wurtzite-phase AlN(0001) layer between two platinum (111) contacts held at the same potential, 8 cation planes thick, fcc Pt strained to fit the film, abrupt single-domain model, with 1 N removed and 1 O added for each outermost cation at its top interface
functional: LDA on r²SCAN+rVV10 geometries
remark: not checked against measurements; an electrode reconstructed
Δ[(φ_n,top + φ_n,bottom)/2] between polarization states (up − down): -0.95 eV
energy asymmetry between the polar states, E(P_up) − E(P_down): 0.94 J/m2

tetragonal BaTiO3(001) thin film (space group P4mm) with platinum (001) top and bottom electrodes shorted together, BaO-terminated, 17 cation planes thick, fcc Pt electrodes lattice-matched to the film, sharp monodomain model, top interface's terminal cations fully replaced by Pb
functional: TASK on r²SCAN+rVV10 geometries
remark: not checked against measurements
Δ[(φ_n,top + φ_n,bottom)/2] between polarization states (up − down): -0.38 eV

ferroelectric Pca2_1 HfO2(001) film sandwiched between W(110) electrodes under short-circuit conditions, 8 cation planes thick, bcc W strained to fit the film, abrupt single-domain model, polarization counted from cubic fluorite, with 1/2 O added for each outermost cation at its top interface
functional: LDA on r²SCAN+rVV10 geometries
remark: not checked against measurements
Δ[(φ_n,top + φ_n,bottom)/2] between polarization states (up − down): -0.15 eV
energy asymmetry between the polar states, E(P_up) − E(P_down): -0.09 J/m2

ferroelectric Pca2_1 Hf0.5Zr0.5O2(001) film sandwiched between Mo(110) electrodes under short-circuit conditions, 8 cation monolayers, chemically ordered alloy, epitaxially strained bcc Mo, ideal abrupt monodomain, nonpolar reference cubic fluorite, Ti substituted for the electrode metal in the plane next to the film at the top interface
functional: RPBE on r²SCAN+rVV10 geometries
remark: not checked against measurements; a band edge is near the Fermi level in r2SCAN+rVV10, so carriers may spill into the film; electrons in the film probably pin an interface's barrier
Δ[(φ_n,top + φ_n,bottom)/2] between polarization states (up − down): -0.41 eV

ferroelectric orthorhombic (Pca2_1) Hf0.5Zr0.5O2(001) sandwiched between RuAl(110) electrodes under short-circuit conditions, 8 cation planes thick, ordered alloy, CsCl-type RuAl strained to fit the film, abrupt single-domain model, polarization counted from cubic fluorite, with 1/2 H added for each outermost cation at its top interface
functional: TASK on r²SCAN+rVV10 geometries
remark: not checked against measurements
Δ[(φ_n,top + φ_n,bottom)/2] between polarization states (up − down): 0.19 eV

ferroelectric Pca2_1 Hf0.5Zr0.5O2(001) film sandwiched between O-terminated IrO2(100) electrodes under short-circuit conditions, 8 cation planes thick, ordered alloy, rutile IrO2 strained to fit the film, abrupt single-domain model, polarization counted from cubic fluorite, with 1/2 O added and 1/2 H added for each outermost cation at its top interface
functional: RPBE on r²SCAN+rVV10 geometries
remark: not checked against measurements; sensitive to spin
Δ[(φ_n,top + φ_n,bottom)/2] between polarization states (up − down): 0.88 eV

ferroelectric Pca2_1 ZrO2(001) film sandwiched between W(110) electrodes under short-circuit conditions, 8 cation planes thick, bcc W strained to fit the film, abrupt single-domain model, polarization counted from cubic fluorite, with 1/2 O added and 1/2 H added for each outermost cation at its top interface
functional: LDA on r²SCAN+rVV10 geometries
remark: not checked against measurements
Δ[(φ_n,top + φ_n,bottom)/2] between polarization states (up − down): -0.18 eV
energy asymmetry between the polar states, E(P_up) − E(P_down): 0.04 J/m2

ferroelectric Pca2_1 Hf0.5Zr0.5O2(001) film sandwiched between O-terminated RuO2(100) electrodes under short-circuit conditions, 8 cation planes thick, ordered alloy, rutile RuO2 strained to fit the film, abrupt single-domain model, polarization counted from cubic fluorite, with 1/2 O removed and 1/2 N added for each outermost cation at its top interface
functional: r²SCAN+rVV10
remark: not checked against measurements; an electrode reconstructed; sensitive to spin
Δ[(φ_n,top + φ_n,bottom)/2] between polarization states (up − down): 0.43 eV

ferroelectric Pca2_1 ZrO2(001) film sandwiched between Mo(110) electrodes under short-circuit conditions, 8 cation planes thick, bcc Mo strained to fit the film, abrupt single-domain model, polarization counted from cubic fluorite, with 1/2 N added for each outermost cation at its top interface
functional: LDA on r²SCAN+rVV10 geometries
remark: not checked against measurements
Δ[(φ_n,top + φ_n,bottom)/2] between polarization states (up − down): -0.32 eV
energy asymmetry between the polar states, E(P_up) − E(P_down): 0.03 J/m2

a shorted capacitor of polar (Pca21) ZrO2 (111) between Ru(0001) electrodes, 6 cation planes thick, hcp Ru strained to fit the film, abrupt single-domain model, polarization counted from cubic fluorite, with 1/2 F added for each outermost cation at its top interface
functional: TASK on r²SCAN+rVV10 geometries
remark: not checked against measurements; rough, as the potential in the film isn't linear
Δ[(φ_n,top + φ_n,bottom)/2] between polarization states (up − down): 0.10 eV

a shorted capacitor of polar (Pca21) Hf0.5Zr0.5O2 (001) between Ti-ended TiN(111) electrodes, 8 cation planes thick, ordered alloy, rock-salt TiN strained to fit the film, single domain, polarization counted from cubic fluorite, with Sn in place of all the outermost cations at its top interface
functional: r²SCAN+rVV10
remark: not checked against measurements; an interface reacted
Δ[(φ_n,top + φ_n,bottom)/2] between polarization states (up − down): -0.22 eV
energy asymmetry between the polar states, E(P_up) − E(P_down): -1.11 J/m2
top-electrode voltage needed to cancel the built-in energy bias between the two polarities, to first order: 1.29 V

ferroelectric Pca2_1 HfO2(111) film sandwiched between Ru(0001) electrodes under short-circuit conditions, 6 cation planes thick, hcp Ru strained to fit the film, abrupt single-domain model, polarization counted from cubic fluorite, with 1/2 O removed and 1/2 N added for each outermost cation at its top interface
functional: LDA on r²SCAN+rVV10 geometries
remark: not checked against measurements
Δ[(φ_n,top + φ_n,bottom)/2] between polarization states (up − down): -0.19 eV
energy asymmetry between the polar states, E(P_up) − E(P_down): -0.23 J/m2

wurtzite-phase Al0.67Sc0.33N(0001) layer between two tungsten (110) contacts held at the same potential, 8 cation planes thick, ordered alloy with zigzag chains of the rarer cation, bcc W strained to fit the film, abrupt single-domain model, with 1 N added for each outermost cation at its top interface
functional: RPBE on r²SCAN+rVV10 geometries
remark: not checked against measurements; an electrode reconstructed
Δ[(φ_n,top + φ_n,bottom)/2] between polarization states (up − down): -0.35 eV
energy asymmetry between the polar states, E(P_up) − E(P_down): -2.06 J/m2

a shorted capacitor of polar (Pca21) HfO2 (001) between Mo(110) electrodes, 8 cation planes thick, bcc Mo strained to fit the film, abrupt single-domain model, polarization counted from cubic fluorite, with 1/2 O added for each outermost cation at its top interface
functional: PBEsol on r²SCAN+rVV10 geometries
remark: not checked against measurements
Δ[(φ_n,top + φ_n,bottom)/2] between polarization states (up − down): -0.30 eV
energy asymmetry between the polar states, E(P_up) − E(P_down): -0.02 J/m2

a shorted capacitor of polar (Pca21) Hf0.5Zr0.5O2 (111) between Ru(0001) electrodes, 6 cation planes thick, ordered alloy, hcp Ru strained to fit the film, single domain, polarization counted from cubic fluorite, with Ga in place of all the outermost cations and 1/2 O removed for each outermost cation at its top interface
functional: RPBE on r²SCAN+rVV10 geometries
remark: not checked against measurements; an interface reacted
Δ[(φ_n,top + φ_n,bottom)/2] between polarization states (up − down): 0.16 eV
energy asymmetry between the polar states, E(P_up) − E(P_down): -0.57 J/m2

a shorted capacitor of polar (Pca21) Hf0.5Zr0.5O2 (001) between Si-ended CoSi2(001) electrodes, 8 cation planes thick, ordered alloy, fluorite-type CoSi2 strained to fit the film, abrupt single-domain model, polarization counted from cubic fluorite, with 1/2 F added for each outermost cation at its top interface
functional: r²SCAN+rVV10
remark: not checked against measurements; the electrode is strained by up to 5.1%; an electrode reconstructed
Δ[(φ_n,top + φ_n,bottom)/2] between polarization states (up − down): -0.03 eV
energy asymmetry between the polar states, E(P_up) − E(P_down): 0.47 J/m2
top-electrode voltage needed to cancel the built-in energy bias between the two polarities, to first order: -0.43 V